[GGA-PBE] B6N5P (R3, No. 146), neutral antisite boron on the phosphorus sublattice, supercell of 48 atoms: total spin magnetic moment of the cell = 2 μB, highest spin moment of any atom = 0.645 μB
[PBE+D3(BJ)] AgBr4Sb (P2/m, No. 10), neutral silver self-interstitial, supercell of 24 atoms (remark: doubtful: the moment doesn't fit the electron count, so bands are partly filled on this k-mesh): total spin magnetic moment of the cell = 0.628 μB, highest spin moment of any atom = 0.073 μB
[GGA-PBE] NbVO5 (P1), neutral O vacancy (next to 2 Nb and 1 V), 28-atom cell: total spin magnetic moment of the cell = 2 μB, highest spin moment of any atom = 0.887 μB
[GGA-PBE] Na2MgPb (P63/mmc), neutral Pb vacancy, 32-atom cell (remark: doubtful: the moment doesn't fit the electron count, so bands are partly filled on this k-mesh): total spin magnetic moment of the cell = 0.783 μB, highest spin moment of any atom = 0.008 μB
[GGA-PBE] marcasite-type iron diselenide, cobalt incorporated on the iron sublattice, site fraction 1/8 (remark: doubtful): total spin magnetic moment of the cell = 1 μB, highest spin moment of any atom = 0.506 μB
[PBE+D3(BJ)] HfS8Sn3 (P2/m, No. 10), arsenic incorporated on the sulfur sublattice (site 2 of 4), with 6.25% arsenic (remark: doubtful): total spin magnetic moment of the cell = 0.251 μB, highest spin moment of any atom = 0.065 μB
[LDA] Fe2PdPt (Cmmm, No. 65), gold incorporated on the palladium sublattice, with 12.5% gold (remark: doubtful: differences from other cells or methods may come from unequal k-meshes, smearings or other settings): total spin magnetic moment of the cell = 51.56 μB, highest spin moment of any atom = 2.830 μB
[GGA-PBEsol] HfMg2O6Si (R3, No. 146), neutral antisite magnesium on the silicon sublattice, supercell of 40 atoms: total spin magnetic moment of the cell = 2 μB, highest spin moment of any atom = 0.149 μB
[PBE+D3(BJ)] hexagonal gallium(II) sulfide, neutral antisite sulfur on the gallium sublattice, supercell of 32 atoms: total spin magnetic moment of the cell = 1 μB, highest spin moment of any atom = 0.304 μB
[HSE06@PBE] ordered In0.5Ga0.5N (P-4m2, No. 115), neutral indium vacancy defect, supercell of 32 atoms: total spin magnetic moment of the cell = 2.999 μB, highest spin moment of any atom = 0.227 μB
[LDA] ordered GaSe0.5S0.5 (R3m, No. 160), cadmium incorporated on the gallium sublattice (next to 1 Ga and 3 S), with 12.5% cadmium (remark: doubtful): total spin magnetic moment of the cell = 0.000 μB, highest spin moment of any atom = 0.000 μB
[PBE+D3] c-boron nitride, zinc incorporated on the boron sublattice, with 12.5% zinc (remark: doubtful): total spin magnetic moment of the cell = 0.488 μB, highest spin moment of any atom = 0.087 μB